crystal  symmetry  case  method  remark  result
hexagonal AgPdLa2Ge2  P-6m2  neutral La vacancy, 24-atom cell  DFT-r2SCAN  -  density of states within about 0.4 eV of the Fermi level 0.738 states/eV per atom
trigonal In2CuNi2  P3m1  -  BLYP  -  density of states within about 0.2 eV of the Fermi level 0.553 states/eV per atom
monoclinic VZrS4  Pc  -  MGGAC  -  density of states within about 0.4 eV of the Fermi level 0.172 states/eV per atom; spin polarisation near the Fermi level 85.47 %; largest spin moment on one atom 1.335 μB
orthorhombic InNi2Zr2  Cmmm  (110) surface plane, 11.3 Å film  DFT-HSE06  doubtful: it includes the strain energy of another functional's geometry  surface energy 2.01 J/m²
orthorhombic ordered W0.25Mo1.75N  Pmm2  neutral Mo vacancy (site 4 of 7), 24-atom cell  DFT-r2SCAN  -  mean outward shift of the defect site's first shell of neighbours -0.047 Å; largest shift of a host atom 0.110 Å
K2CdGeS4  I-42m  -  SCAN  -  calculated band gap 3.07 eV
Mo2S2SeTe  -  substitutional P on the S site (site 1 of 2) in a sheet, 1 in 12  DFT-HSE06  -  calculated widest gap near the Fermi level 1.489 eV; calculated gap between filled and empty levels 0.000 eV
orthorhombic Ni2Co2TaZr  Imm2  -  PET-OMat-S (machine-learned potential)  -  transverse speed of sound in a polycrystal 2.736 km/s; elastic Debye temperature 385.2 K
BaV2F6  P-31m  -  DFT-PBEsol  not the ground state  formation energy -2.87 eV per atom
orthorhombic Sn3Ti3Zr2Hf  Amm2  -  DFT-HSE06  doubtful: it includes the strain energy of another functional's geometry  formation energy -0.48 eV per atom
Ba6SrCa5Mg4  C2/m  -  PET-MAD-S 1.6 (machine-learned potential)  -  volume 46.0 Å³ per atom
cubic BiPdCa  F-43m  (110) surface plane, 7.1 Å film  optB88-vdW  -  calculated band gap 0.00 eV
Tl3In2I5  C2/m  -  HISS  -  calculated smallest direct gap 2.411 eV
triclinic ordered ReS0.5Se1.5  P-1  substitutional Sb on the Se site (site 2 of 3), 1 in 18  rev-vdW-DF2  -  calculated widest gap near the Fermi level 0.525 eV; calculated gap between filled and empty levels 0.000 eV
rhombohedral silver arsenate  R3c  -  rMS-RPBEl  -  calculated gap between filled and empty levels 0.186 eV
BaGdCl5  C2/c  -  DFT-r2SCAN  -  calculated widest gap near the Fermi level 3.332 eV; calculated gap between filled and empty levels 3.332 eV
CuCoRu  -  (10-10)-cut slab, about 9 Å thick, with Ni for the outermost Cu  HISS  -  density of states within about 0.2 eV of the Fermi level 0.344 states/eV per atom; spin polarisation near the Fermi level -14.67 %; largest spin moment on one atom 2.351 μB
tetragonal Al4Ni5Sc  P4/mmm  substitutional Ag on the Ni site (14-fold site), 1 in 20  DFT-PBEsol  -  density of states within about 0.4 eV of the Fermi level 0.489 states/eV per atom
orthorhombic Sr3AsBi  Pmmn  (100) surface plane, 9.6 Å film  sX-LDA  -  calculated band gap 0.49 eV
GaAlP2  C2  Pb substituting for Al (site 2 of 3), 1 in 9  DFT-r2SCAN  -  substitution energy 2.86 eV
Fe8Pt  I4/mmm  neutral Pt-on-Fe antisite (next to 13 Fe and 1 Pt), 27-atom cell  DFT-r2SCAN  -  mean outward shift of the defect site's first shell of neighbours 0.027 Å; largest shift of a host atom 0.049 Å
rhombohedral Ag6Au7  R-3m  -  PET-OMat-S (machine-learned potential)  -  lowest optical phonon at the zone centre (negative if imaginary) 10.02 cm⁻¹
BeCd4S2Te3  Cm  -  DFT-r2SCAN  -  volume 28.6 Å³ per atom
tetragonal TiZr2Mg2  I4/mmm  neutral Mg vacancy, 65-atom cell  SOGGA  -  density of states within about 0.4 eV of the Fermi level 0.806 states/eV per atom
monoclinic GaPd6Ca2  C2/m  (001) surface plane, 5.9 Å film  DFT-r2SCAN  -  calculated band gap 0.00 eV
trigonal WTaSe2Te2  P3m1  neutral Se-on-Te antisite (site 4 of 4), 36-atom cell, from the pure elements  DFT-HSE06  doubtful: it includes the strain energy of another functional's geometry  formation energy -0.69 eV
tetragonal Hg2CdMgS4  I-42m  -  DFT-HSE06  -  mean electron effective mass 0.16 electron masses
hexagonal Rh6CaAs4  P-6m2  substitutional Si on the As site (9-fold site), 1 in 12  DFT-r2SCAN  -  density of states within about 0.4 eV of the Fermi level 0.441 states/eV per atom
tetragonal GaInYLa  P4mm  neutral La-on-Y antisite, 32-atom cell, from the pure elements  DFT-r2SCAN  -  formation energy 0.21 eV
orthorhombic VTiO4  Pmma  (100) surface plane, 7.6 Å film  DFT-HSE06  doubtful: the result may have an error that comes from the set-up or the analysis  largest spin moment on one atom 1.207 μB
monoclinic potassium hexabromoiridate(IV)  C2/m  -  r2SCAN+rVV10  -  net magnetic moment 0.11 μB per atom
Bi2PoSe2  R3m  sheet, 3 layers  TASK  -  calculated band gap 0.00 eV